Calculated properties

At the r2SCAN level, Pb substituting for Ga in BaZn3Ga4 (space group P4/mmm) (1 in 16) shows a substitution energy of 0.3 eV.
At the LDA level, a Si3CGe2(11-20) slab (space group P3m1) (7.3 Å thick) (remark: doubtful: it includes the strain energy of another functional's geometry) shows a surface energy of 0.8 J/m2.
According to r²SCAN+rVV10, GeSbSe (space group C2/m) (remark: doubtful: the gap is so narrow that the bands may be inverted) has an electron effective mass of 0.47 m_e.
At the EAM (force field) level, Ni5Cu2 (space group C2/m) shows an elastic Debye temperature of 446.6 K.